First-principles data

Crystal; Symmetry; Theory; Result
Na4Y3InO8; R-3m; DFT-r2SCAN; "Bader volume averaged over Na sites 8.4 Å³; Bader volume averaged over Y sites 12.3 Å³; Bader volume averaged over In sites 12.5 Å³; Bader volume averaged over O sites 16.5 Å³"
ScMg2Au; F-43m; DFT-r2SCAN; "Bader volume averaged over Sc sites 12.9 Å³; Bader volume averaged over Mg sites 8.4 Å³; Bader volume averaged over Au sites 46.9 Å³"
PbSc2S4; Pnma; DFT-r2SCAN; "Bader volume averaged over Pb sites 22.7 Å³; Bader volume averaged over Sc sites 10.2 Å³; Bader volume averaged over S sites 27.2 Å³"
rhombohedral Ca2Zn17; R-3m; DFT-r2SCAN; "Bader volume averaged over Ca sites 13.9 Å³; Bader volume averaged over Zn sites 16.0 Å³"
triclinic VAu3Al; P-1; DFT-r2SCAN; "Bader volume averaged over V sites 11.3 Å³; Bader volume averaged over Au sites 21.3 Å³; Bader volume averaged over Al sites 6.2 Å³"
trigonal KErSnI6; P312; r²SCAN+rVV10; "Bader volume averaged over K sites 22.9 Å³; Bader volume averaged over Er sites 16.4 Å³; Bader volume averaged over Sn sites 24.9 Å³; Bader volume averaged over I sites 53.9 Å³"
monoclinic Sr3Ca2Si2N6; C2/c; DFT-r2SCAN; "Bader volume averaged over Sr sites 17.9 Å³; Bader volume averaged over Ca sites 13.2 Å³; Bader volume averaged over Si sites 3.5 Å³; Bader volume averaged over N sites 19.2 Å³"
orthorhombic YSc2Rh; Immm; DFT-r2SCAN; "Bader volume averaged over Y sites 22.5 Å³; Bader volume averaged over Sc sites 16.4 Å³; Bader volume averaged over Rh sites 34.8 Å³"
tetragonal K2PdBr2Cl4; I4/mmm; r²SCAN+rVV10; "Bader volume averaged over K sites 21.4 Å³; Bader volume averaged over Pd sites 12.9 Å³; Bader volume averaged over Br sites 33.0 Å³; Bader volume averaged over Cl sites 28.9 Å³"
C15H18N2O; P-1; r²SCAN+rVV10; "Bader volume averaged over C sites 9.7 Å³; Bader volume averaged over H sites 6.5 Å³; Bader volume averaged over O sites 14.3 Å³; Bader volume averaged over N sites 14.2 Å³"
C13H16O3; P21; r²SCAN+rVV10; "Bader volume averaged over C sites 9.2 Å³; Bader volume averaged over H sites 6.2 Å³; Bader volume averaged over O sites 15.9 Å³"
monoclinic Bi4FeS7; C2/m; DFT-r2SCAN; "Bader volume averaged over Bi sites 22.5 Å³; Bader volume averaged over Fe sites 12.1 Å³; Bader volume averaged over S sites 27.4 Å³"
rhombohedral Ag3Sc3SnSe8; R-3m; DFT-r2SCAN; "Bader volume averaged over Ag sites 19.6 Å³; Bader volume averaged over Sc sites 10.9 Å³; Bader volume averaged over Sn sites 16.6 Å³; Bader volume averaged over Se sites 30.3 Å³"
Cs2Rh2NpS6; C2/m; r²SCAN+rVV10; "Bader volume averaged over Cs sites 34.5 Å³; Bader volume averaged over Rh sites 14.2 Å³; Bader volume averaged over Np sites 18.8 Å³; Bader volume averaged over S sites 25.4 Å³"
trigonal BaCrSbO6; P312; r²SCAN+U; "Bader volume averaged over Ba sites 25.6 Å³; Bader volume averaged over Cr sites 6.4 Å³; Bader volume averaged over Sb sites 9.2 Å³; Bader volume averaged over O sites 15.2 Å³"
tetragonal K2TlAlO4; I-4; DFT-r2SCAN; "Bader volume averaged over K sites 19.1 Å³; Bader volume averaged over Tl sites 19.5 Å³; Bader volume averaged over Al sites 3.7 Å³; Bader volume averaged over O sites 17.6 Å³"
RbSrInBr6; P-31c; r²SCAN+rVV10; "Bader volume averaged over Rb sites 29.5 Å³; Bader volume averaged over Sr sites 19.8 Å³; Bader volume averaged over In sites 15.2 Å³; Bader volume averaged over Br sites 43.6 Å³"
tetragonal Ti2RhSn; P4/mmm; DFT-r2SCAN; "Bader volume averaged over Ti sites 11.5 Å³; Bader volume averaged over Rh sites 22.1 Å³; Bader volume averaged over Sn sites 21.8 Å³"
tetragonal Ca3Rh2Ag; P4/mmm; DFT-r2SCAN; "Bader volume averaged over Ca sites 13.4 Å³; Bader volume averaged over Rh sites 28.3 Å³; Bader volume averaged over Ag sites 30.9 Å³"
orthorhombic MgZrZnGa; Pmmm; DFT-r2SCAN; "Bader volume averaged over Mg sites 6.2 Å³; Bader volume averaged over Zr sites 17.4 Å³; Bader volume averaged over Zn sites 22.4 Å³; Bader volume averaged over Ga sites 24.9 Å³"
YHf2Ir2; I4/mmm; DFT-r2SCAN; "Bader volume averaged over Y sites 17.0 Å³; Bader volume averaged over Hf sites 15.1 Å³; Bader volume averaged over Ir sites 30.6 Å³"
Zr3CuS; Cmcm; DFT-r2SCAN; "Bader volume averaged over Zr sites 17.4 Å³; Bader volume averaged over Cu sites 23.1 Å³; Bader volume averaged over S sites 20.9 Å³"
orthorhombic FeCoB2; Pmn2_1; DFT-r2SCAN; "Bader volume averaged over Fe sites 8.7 Å³; Bader volume averaged over Co sites 8.8 Å³; Bader volume averaged over B sites 6.9 Å³"
tetragonal K4AgBr6; P4/mnc; r²SCAN+rVV10; "Bader volume averaged over K sites 21.0 Å³; Bader volume averaged over Ag sites 18.5 Å³; Bader volume averaged over Br sites 38.1 Å³"
rhombohedral BaAgGa2; R-3m; DFT-r2SCAN; "Bader volume averaged over Ba sites 30.4 Å³; Bader volume averaged over Ag sites 24.9 Å³; Bader volume averaged over Ga sites 24.6 Å³"
LaMg2GeN; Cmcm; DFT-r2SCAN; "Bader volume averaged over La sites 22.5 Å³; Bader volume averaged over Mg sites 6.0 Å³; Bader volume averaged over Ge sites 40.0 Å³; Bader volume averaged over N sites 19.9 Å³"
orthorhombic GaRhSe3; Pnma; r²SCAN+rVV10; "Bader volume averaged over Ga sites 14.7 Å³; Bader volume averaged over Rh sites 15.7 Å³; Bader volume averaged over Se sites 28.6 Å³"
monoclinic Ca8CuSn2; C2/m; DFT-r2SCAN; "Bader volume averaged over Ca sites 19.5 Å³; Bader volume averaged over Cu sites 66.8 Å³; Bader volume averaged over Sn sites 63.2 Å³"
rhombohedral ordered Zr0.75Ti0.25Se2; R-3m; r²SCAN+rVV10; "Bader volume averaged over Zr sites 13.2 Å³; Bader volume averaged over Ti sites 9.8 Å³; Bader volume averaged over Se sites 32.1 Å³"
tetragonal PdPt4Zn5; P4/mmm; DFT-r2SCAN; "Bader volume averaged over Pd sites 16.5 Å³; Bader volume averaged over Pt sites 18.2 Å³; Bader volume averaged over Zn sites 10.3 Å³"
Ba5Ga5Sb; P-6m2; DFT-r2SCAN; "Bader volume averaged over Ba sites 30.1 Å³; Bader volume averaged over Ga sites 26.2 Å³; Bader volume averaged over Sb sites 58.2 Å³"
monoclinic MgSi; P2_1/m; DFT-r2SCAN; "Bader volume averaged over Mg sites 6.8 Å³; Bader volume averaged over Si sites 31.3 Å³"